Within LDA+U, AlBiCo2Ta2 (space group I-42d) is found to have a calculated smallest direct gap of 0.790 eV.
Fe3Ni6PdPt2 (space group Pmm2) was studied in HSE12s (remark: doubtful: the cell isn't fully relaxed), where its calculated band gap equals 0.0 eV.
Within HSE06, InMgSb (space group R3m) is found to have a calculated band gap of 0.0 eV.
AuBa4Cu2 (space group P1) (Cm order) was studied in HSE06, where its calculated band gap equals 0.0 eV.